First-principles data

The reaction H* + H* → H2(g) (recombinative desorption) with one atom from each of two neighbouring top atoms that aren't dimerised (SiH-H and SiH-H) on biaxially strained H-covered Si(001)-(2×1), ε = +3.0% (surface cell area 2.51 nm²) was studied in transition-state theory on ωB97M-V//r2SCAN+rVV10 (remark: r2SCAN+rVV10 missed its lab check on barriers; a lower path may exist), where its log10 of the rate constant of crossing the barrier in s⁻¹ (400 °C) equals -7.6, its log10 of the rate constant of crossing the barrier in s⁻¹ (600 °C) equals -2.3, its log10 of the rate constant of crossing the barrier in s⁻¹ (800 °C) equals 1.0 and its log10 of the rate constant of crossing the barrier in s⁻¹ (1000 °C) equals 3.3.

Within transition-state theory on HSE06-D3(BJ)//r2SCAN+rVV10 with a ωB97M-V cluster correction, the reaction SnH2* → Sn* + H2(g) (elimination from an adsorbed fragment; the group's H leaves with one of its own H atoms) bridging neighbouring atoms of two dimers in one row (Ge and Ge) on otherwise hydrogen-covered silicon (001)-(2×1) surface with a germanium top layer (surface cell area 2.36 nm²) (remark: not checked against measurements) is found to have a log10 of the rate constant of crossing the barrier in s⁻¹ (400 °C) of 0.2, a log10 of the rate constant of crossing the barrier in s⁻¹ (600 °C) of 3.2, a log10 of the rate constant of crossing the barrier in s⁻¹ (800 °C) of 5.2 and a log10 of the rate constant of crossing the barrier in s⁻¹ (1000 °C) of 6.5.